DFT results

Calculations on LiZr2MoIn2 [P4/mmm] with r2SCAN, with faces that a learned potential relaxed and DFT didn't yield a formation energy of a 5 nm particle, from slabs that a learned potential relaxed and DFT didn't of -0.038 eV per atom.
Calculations on LiZnGa [Pnma, no. 62] with r2SCAN, with faces that a learned potential relaxed and DFT didn't yield a formation energy of a 5 nm particle, from slabs that a learned potential relaxed and DFT didn't of -0.130 eV per atom.